First-principles data

Calculations on an ordered In0.25Ga0.75P0.5As0.5(010) slab [Cm, No. 8] (4.0 Å thick film) with r2SCAN meta-GGA yield a VBM depth below vacuum of 5.6 eV.
Calculations on nickel incorporated on the cobalt sublattice in FeCoSi [P-62m, No. 189] (substitution level 1/9) with PBEsol+DMFT yield a max. long-lived d moment (PM state) of 1.718 μB and a max. instantaneous d moment of 2.228 μB.
Calculations on a TiRh2(100) slab [Cmmm, No. 65] (7.6 Å thick film) with HSE06 hybrid DFT yield an average DOS within approximately ±0.2 eV of the Fermi level of 0.442 states/eV per atom.
With DFT (PBEsol), we obtain for the (11-20) surface of ZnAlSbTe [R3m] (8.7 Å film) a surface energy γ of 0.5 J/m2.